DFT results

* hydroxylated α-Al<sub>2</sub>O<sub>3</sub>(0001) (15.3 bridging OH/nm²), C atom (bonded to 3 H and Al; one of 2 alike) of intact adsorbed AlMe2Cl, coverage 0.73 per nm²: PBEsol ΔSCF on r²SCAN+rVV10 geometries (remark: not checked against measurements) C 1s core-level shift with respect to C bound to 3 H and Al in gaseous dimethylaluminum chloride -2.51 eV
* OH-terminated amorphous Ta<sub>2</sub>O<sub>5</sub> (4.7 OH nm⁻²), C atom (in C2H6Al; bonded to 3 H and Al; one of 2 alike) of the adsorbed product of the step O-H* + AlMe3 → O-AlMe2* + CH4, coverage 0.79 per nm²: r²SCAN ΔSCF on r²SCAN+rVV10 geometries (remark: not checked against measurements; one small patch, and a learned potential made the glass; the surface is metastable, as it has a lower form; the product may have lower forms) C 1s XPS chemical shift vs. gas-phase Al(CH3)3 (its C bonded to 3 H and Al) -2.05 eV, ΔBE_initial(C 1s) vs. C bonded to 3 H and Al in AlMe3(g) -1.06 eV, final-state (screening) part of the C 1s shift (relative to C bonded to 3 H and Al in gaseous AlMe3) -0.99 eV
* pristine TiN (100) facet, C atom (bonded to H, 2 C and Hf; one of 5 alike) of intact adsorbed HfCp(NMe2)3, coverage 0.86 per nm²: PBEsol ΔSCF on r²SCAN+rVV10 geometries (remark: not checked against measurements; the hole is probably overscreened in this small cell; a charge-transfer final state, so the main line may lie higher) core-level C 1s binding-energy shift (relative to C bonded to H, 2 C and Hf in gaseous HfCp(NMe2)3, after adding the adsorbate-free surface's work function) -1.56 eV
* bare monoclinic HfO2(-111), C atom (bonded to 3 H and N; C-N 1.49 Å) of intact adsorbed SiMe3(NMe2), coverage 0.76 per nm²: PBEsol ΔSCF on r²SCAN+rVV10 geometries (remark: not checked against measurements) C 1s core-level shift (CLS) from the C site with 3 H and one N as nearest neighbors in an isolated DMATMS molecule -0.42 eV
* clean Mo(110), C atom (bonded to 3 H and C) of intact adsorbed butanal, coverage 0.89 per nm²: r²SCAN ΔSCF on r²SCAN+rVV10 geometries (remark: not checked against measurements; the hole is probably overscreened in this small cell) core-level C 1s binding-energy shift (relative to C bonded to 3 H and C in gaseous butanal, after adding the adsorbate-free surface's work function) -1.06 eV, final-state (screening) part of the C 1s shift (relative to C bonded to 3 H and C in gaseous butanal, after adding the adsorbate-free surface's work function) -1.72 eV
* (0001) face of ruthenium with 25% of its hcp hollows filled by oxygen in a 2×2 superstructure, C atom (bonded to H, O and C, and to Ru of the surface) of intact adsorbed benzaldehyde, coverage 0.99 per nm²: PBEsol ΔSCF on r²SCAN+rVV10 geometries (remark: not checked against measurements; a bond of the surface opens) core-level C 1s binding-energy shift (relative to C bonded to H, O and C in gaseous benzaldehyde, after adding the adsorbate-free surface's work function) -2.40 eV
* OH-terminated amorphous SiO<sub>2</sub> (4.1 OH nm⁻²), C atom (in C4H12NSi; bonded to 3 H and N; one of 2 alike) of the adsorbed product of the step O-H* + SiMe2(NMe2)2 → O-SiMe2(NMe2)* + HNMe2, coverage 0.69 per nm²: PBEsol ΔSCF on r²SCAN+rVV10 geometries (remark: not checked against measurements; one small patch, and a learned potential made the glass; the surface is metastable, as it has a lower form; the product may have lower forms) C 1s core-level shift with respect to C bound to 3 H and N in gaseous bis(dimethylamino)dimethylsilane 0.19 eV
* amorphous Si<sub>3</sub>N<sub>4</sub> with NH<sub>2</sub> and NH surface densities of 4.3 and 4.3 nm⁻², respectively, C atom (in C6H10; bonded to 2 C, and to N of the surface) of reacted 3-hexyne (inserted into a surface Si-N bond), coverage 0.86 per nm²: r²SCAN ΔSCF on r²SCAN+rVV10 geometries (remark: not checked against measurements; one small patch, and a learned potential made the glass; the surface is metastable, as it has a lower form; other products may be lower) core-level C 1s binding-energy shift (relative to C bonded to 2 C in gaseous hexyne) -0.61 eV, initial-state part of the C 1s shift (relative to C bonded to 2 C in gaseous hexyne) 0.96 eV, final-state (screening) part of the C 1s shift (relative to C bonded to 2 C in gaseous hexyne) -1.57 eV
* clean Cu(111), C atom (in CH3Zn; bonded to 3 H and Zn) of reacted ZnMe2 (split into CH3Zn (on Cu) and CH3 (on Cu)), coverage 1.14 per nm²: r²SCAN ΔSCF on r²SCAN+rVV10 geometries (remark: not checked against measurements; other products may be lower; the hole is probably overscreened in this small cell) core-level C 1s binding-energy shift (relative to C bonded to 3 H and Zn in gaseous ZnMe2, after adding the adsorbate-free surface's work function) -1.61 eV, final-state (screening) part of the C 1s shift (relative to C bonded to 3 H and Zn in gaseous ZnMe2, after adding the adsorbate-free surface's work function) -2.14 eV
* wurtzite AlN (space group P63mc), interstitial C, charge -2, atom: C with 1 N at 1.54 Å and 4 Al at 1.80 to 2.01 Å, part of the defect: PBEsol ΔSCF on r²SCAN geometries (remark: such values missed their lab check) ΔE<sub>B</sub>(C 1s) relative to C_N (q = -1) -0.04 eV
* Si(100)-(2×1) slab with one OH at the same end of every dimer in a row and one H at the opposite end, C atom (in C5H8O2; bonded to O and 2 C, and to Si of the surface) of reacted acetylacetone (enol) (inserted into a surface Si-Si bond), coverage 0.85 per nm²: PBEsol ΔSCF on r²SCAN+rVV10 geometries (remark: not checked against measurements; other products may be lower) C 1s core-level shift relative to C bonded to O and 2 C in gas-phase Hacac (heavy-atom neighbors at 1.25, 1.43 and 1.50 Å) -2.19 eV
* OH-terminated amorphous InGaZnO<sub>4</sub> (6.9 OH nm⁻²), C atom (bonded to 3 H and C) of intact adsorbed EtSH, coverage 0.86 per nm²: r²SCAN ΔSCF on r²SCAN+rVV10 geometries (remark: not checked against measurements; one small patch, and a learned potential made the glass; the surface is metastable, as it has a lower form) C 1s ΔBE vs. C bonded to 3 H and C in EtSH gas -0.45 eV, initial-state part of the C 1s shift (relative to C bonded to 3 H and C in gaseous EtSH) 0.72 eV, final-state (screening) part of the C 1s shift (relative to C bonded to 3 H and C in gaseous EtSH) -1.17 eV
* bare Rh(111), C atom (in C2H5Zn; bonded to 3 H and C) of reacted ZnEt2 (split into C2H5Zn (on Rh) and C2H5 (on Rh)), coverage 1.01 per nm²: PBEsol ΔSCF on r²SCAN+rVV10 geometries (remark: not checked against measurements; other products may be lower; the hole is probably overscreened in this small cell; a charge-transfer final state, so the main line may lie higher) C 1s BE shift referenced to C with 3 H and one C as bonded neighbours in diethyl zinc vapour, after addition of the adsorbate-free substrate's work function -0.84 eV
* hydroxylated monoclinic ZrO<sub>2</sub>(-111) surface (4.5 bridging OH/nm²), C atom (in C3H7Cl2Si; bonded to 3 H and C) of reacted Si(nPr)Cl3 (split into C3H7Cl2Si (on O and Zr) and Cl (on Zr)), coverage 0.75 per nm²: r²SCAN ΔSCF on r²SCAN+rVV10 geometries (remark: not checked against measurements; other products may be lower) core-level C 1s binding-energy shift (relative to C bonded to 3 H and C in gaseous Si(nPr)Cl3) -1.60 eV, initial-state part of the C 1s shift (relative to C bonded to 3 H and C in gaseous Si(nPr)Cl3) -0.78 eV, final-state (screening) part of the C 1s shift (relative to C bonded to 3 H and C in gaseous Si(nPr)Cl3) -0.82 eV
* bare W(110), C atom (in C10H10Hf; bonded to H, 2 C and Hf, and to W of the surface) of reacted HfCp2Me2 (split into C10H10Hf (on W) and 2 × CH3 (on W)), coverage 0.88 per nm²: RPBE ΔSCF on r²SCAN+rVV10 geometries (remark: not checked against measurements; other products may be lower) core-level C 1s binding-energy shift (relative to C bonded to H, 2 C and Hf in gaseous HfCp2Me2, after adding the adsorbate-free surface's work function) -0.67 eV
* clean Ir(111), C atom (bonded to H and 2 C, and to Ir of the surface; one of 2 alike) of intact adsorbed Pt(MeCp)Me3, coverage 0.98 per nm²: RPBE ΔSCF on r²SCAN+rVV10 geometries (remark: not checked against measurements) core-level C 1s binding-energy shift (relative to C bonded to H, 2 C and Pt in gaseous Pt(MeCp)Me3, 1.41, 1.43 and 2.33 Å from its heavy neighbours, after adding the adsorbate-free surface's work function) -0.89 eV